[rev-vdW-DF2//r2SCAN+rVV10] low-cristobalite SiO2(101) with 4.9 single silanol groups per square nanometre, reaction O-MoCl4* + AlEt3 → O-MoEtCl3* + AlEt2Cl (ligand swap with a co-reactant; following O-H* + MoCl5 → O-MoCl4* + HCl; the grafted Mo is bonded to one O of the surface), 1.63 nm² supercell (remark: not checked against measurements; no saddle was found; the barrier from the intact adsorbed state is unknown): overall kinetic barrier for reaction and desorption (largest cumulative climb between any state and a later one) = 1.16 eV
[TASK on r2SCAN geometries] In-site-doped InP (F-43m) with 7.3×10²⁰ C atoms per cm³ (3.7% of that sublattice), periodic array of neutral dopants, at the undoped r2SCAN+rVV10 lattice, site symmetry 3m, no spin-orbit coupling (remark: not checked against measurements; another form is close in energy, and other methods may prefer it): ΔE_VBM (doped minus undoped, host cores aligned) = 0.047 eV, valence-band-edge spectral weight after doping = 78 %, proportion of the VBM wavefunction residing on C = 2.5 %, exchange splitting of the valence band maximum (minority minus majority spin) = -0.111 eV
[r²SCAN] low-density a-InGaZnO4 (ρ = 4.75 g/cm³), O atom (bonded to 2 In and 1 Zn; 2.16 Å from the defect) at interstitial H (charge +1; as a hydroxyl; nearest metals Ga at 2.4 Å, In at 2.7 Å, Zn at 2.9 Å, In at 2.9 Å and Zn at 3.2 Å) (remark: such values missed their lab check; a learned potential made the glass): ¹⁷O C_Q = -3.49 MHz, quadrupolar asymmetry = 0.82
[ωB97M-V//PBE0-D3(BJ)] gas-phase reaction SiF3(OAc) → SiF3 + OAc (remark: not checked against measurements): reaction enthalpy for bond cleavage at 298 K = 533.5 kJ/mol, ΔG (298 K, 1 bar) = 478 kJ/mol, ΔG (500 K, 1 bar) = 439 kJ/mol, ΔG (700 K, 1 bar) = 400 kJ/mol